cubic SrPbAlNbO6 in F-43m | MACE-MPA-0 (machine-learned potential) (remark: doubtful: the cell and its end members may not have kept one structure) | energy of mixing from Sr2AlNbO6 and Pb2AlNbO6 in the Fm-3m structure: -4.008 meV/atom